DFT results

DFT (r2SCAN) run on Al4TiGeO10 (Amm2, No. 38), Si substituting for Al (site 2 of 2), Si doping level: 12.5% finished: total spin moment per cell = 1 μB, highest spin moment of any atom = 0.524 μB
r²SCAN+D3(BJ) run on titanium copper oxide TiCu3O4 (P2/m, No. 10), neutral O vacancy (3-fold site), 32 atoms/cell finished: total spin moment per cell = 4 μB, highest spin moment of any atom = 0.639 μB
DFT (r2SCAN) run on Ba2AuO2Cl (R-3m, No. 166), neutral Au vacancy, 42 atoms/cell finished: total spin moment per cell = 1 μB, highest spin moment of any atom = 0.066 μB
DFT (r2SCAN) run on Cs2Li3At5 (C2/m, No. 12), Pb substituting for Li (6-fold site), sublattice concentration 1/9 finished: total spin moment per cell = 1 μB, highest spin moment of any atom = 0.486 μB